DFT results

Calculations on a Si atom (in C6H15O3Si; bonded to 3 O, and to O of the surface) of reacted Si(OEt)4 (split into C6H15O3Si (on Mo and O) and C2H5O (on Mo)) on Mo(110) with one threefold-site O atom per two top-layer Mo atoms (2×1 periodicity) (adsorption density 0.89 nm⁻²) with r²SCAN on r²SCAN+rVV10 geometries (remark: other products may be lower) yield an atoms-in-molecules (AIM) charge on Si in the ground state of 3.19 e, a Si Bader charge (core-hole state, incl. hole charge) of 3.39 e and an extra electrons in the adsorbate's Bader volumes with the core hole relative to the ground state (overestimate of charge transfer) of 0.47. With PBEsol on HSE06 geometries, we obtain for a V_Zn-Al_Zn pair in indium gallium zinc oxide (InGaZnO4) (P2/m, No. 10) (Ga and Zn ordered in rows, charge 0, spin 1/2, about C1 symmetry, nucleus: Al with 5 O at 1.81 to 1.98 Å, part of the defect, 4.08 Å from the atom with the most spin) (remark: this charge is never the stable one) a ²⁷Al CQ of 3.12 MHz and a site spin magnetisation (Voronoi-cell integration) of 0.000 electrons. Calculations on a N_O center in α-aluminum(III) oxide (net charge -1 e) with r2SCAN yield a N off-centering distance d_off of 0.03 Å. Calculations on the substitution of F⁻ for H2O in [CoF(H2O)5]⁺ to form [CoF2(H2O)4] in aqueous solution with LC-ωPBE-D3(BJ)/SMD//B3LYP-D4 with no outer waters (remark: the same calculation in ωB97M-V/SMD missed its lab check; the method's mean absolute error on like measurements is 8.8 log units) yield a log K for binding at 25 °C of 9.5. With r2SCAN, we obtain for a V_Ta⁰ center in tantalum(III) nitride (TaN) (P-62m, No. 189) (rich limits from the elemental reference phases or the onset of spontaneous vacancy formation, neglecting secondary compound phases) (remark: not checked against measurements) a formation energy under Ta-rich conditions of 2.78 eV and a formation energy under N-rich conditions of 0.08 eV. With TASK on r²SCAN geometries, we obtain for GaN:Be (P63mc, [Be] = 2.7×10²¹ cm⁻³, 6.25% of Ga sites) (neutral dopants in a periodic supercell, undoped r2SCAN lattice parameters, without SOC) (remark: the same calculation in HSE06 missed its lab check; the Fermi level is uncertain) an energy upshift ΔE of the fundamental absorption edge of 0.487 eV. Calculations on zincblende GaN with 25% Yb cation substitution (zero pressure, one Ga36Yb12N48 SQS) with HSE06 on r²SCAN+rVV10 geometries (remark: not checked against measurements; 4f levels left out) yield an E_VBM − E_VBM(wurtzite), aligned at the anions of -0.11 eV and a CBM offset from the wurtzite phase with alignment at the anions of -0.17 eV. Calculations on the reaction Sn (second layer) + Si (top layer) → Sn (top layer) + Si (second layer) (direct exchange between the top two layers; the two bonded atoms swap places directly, with no adatom or vacancy to help) on clean silicon (001) 2×1 surface under an equibiaxial in-plane strain of −1.5% (2.29 nm² surface cell) with transition-state theory on RPBE//r²SCAN+rVV10 (remark: not checked against measurements; a bare dimer is flat rather than buckled in some state; a spin crossing wasn't calculated; a structure isn't fully relaxed; its electronic state is in doubt) yield a log10 of the rate constant in s⁻¹ at 400 °C of 8.3, a log10 of the rate constant in s⁻¹ at 600 °C of 9.5, a log10 of the rate constant in s⁻¹ at 800 °C of 10.2 and a log10 of the rate constant in s⁻¹ at 1000 °C of 10.7. Calculations on Mo(C6H6)2 adsorbed on a full inhibitor layer of bis(dimethylamino)dimethylsilane (bound by SiMe2(NMe2)2 + H* → SiC4H12N* + C2H7N; 2.1 per nm²) on a-SiO2 slab with 4.1 surface OH per nm² (1.45 nm² supercell) with optB88-vdW//r²SCAN+rVV10 (remark: not checked against measurements; a structure isn't fully relaxed; one patch of a glass that a learned potential made; the slab has a lower form) yield a molecular adsorption energy (negative if bound) of -1.00 eV. Calculations on the gas-phase dissociative electron attachment e⁻ + PMe2(NHtBu) → PMe2 + NHtBu⁻ with ωB97M-V//ωB97X-D3(BJ) (remark: not checked against measurements) yield a 0 K thermochemical threshold energy of 2.55 eV. With r²SCAN+rVV10, we obtain for monoclinic HfO2, space group P21/c, with Ce substituted on 12.5% of the cation sublattice (+2% biaxial strain relative to the polar phase's (111) plane, lowest-energy orientation for this phase, one Hf28Ce4O64 SQS cell) a mass density of 9.984 g/cm^3 and an effective polar optical phonon frequency of 320 cm⁻¹. Calculations on the reaction O-[C3H9Si]* + HfCl4 → O-HfCl3* + [C3H9Si]Cl at a full inhibitor layer of (dimethylamino)trimethylsilane (bound by SiMe3(NMe2) + H* → SiC3H9* + C2H7N; 3.4 per nm²) on a-TiO2 slab with 4.1 surface OH per nm² (1.46 nm² supercell) with optB88-vdW//r²SCAN+rVV10 (remark: not checked against measurements; one patch of a glass that a learned potential made) yield a reaction energy between isolated reactants and isolated products of -0.48 eV. With PBEsol+SOC + Landauer transport, we obtain for the Σ5 (430)/(100)[001] asymmetric tilt grain boundary in bcc Ta (remark: the same calculation in r2SCAN missed its lab check) an area-specific resistance of 0.734 fΩ m², a ⟨R⟩ for electrons impinging from the (430) grain of 56.1 %, a ⟨R⟩ for electrons impinging from the (100) grain of 57.3 % and a G/A (Landauer) of 0.7719 ×10¹⁵ S/m². Calculations on a Ga_Si center in diamond cubic elemental silicon (μi = μi(pure element) for every species) with r²SCAN with HSE06 band edges (remark: not checked against measurements) yield an E_form (EF at midgap) of 0.55 eV and an equilibrium charge state for a mid-gap Fermi level of -1 e. With CCSD(T)//PBE0-D3(BJ), we obtain for the gas-phase reaction CoCp(cod) + NH3 → Co(NH2)(cod) + CpH (cod: 1,5-cyclooctadiene) (remark: not checked against measurements; a ground state's spin is unsure) a reaction enthalpy ΔHr at T = 298 K of 232.0 kJ mol⁻¹. Calculations on the surface reaction between Al(CH3)2* and RhF6* giving Al(CH3)2F* and RhF5* on rhodium (111) with harmonic transition-state theory on r²SCAN+rVV10//rev-vdW-DF2 (remark: the same calculation in rev-vdW-DF2 missed its lab check on barriers; the saddle is only one stage's, and another may be higher; DFT didn't follow the whole path; the slab's lower magnetic state isn't used) yield a log10 of the reverse rate coefficient in s⁻¹ per surface site at 300 °C, for unit coverages of the reacting species of -13.0.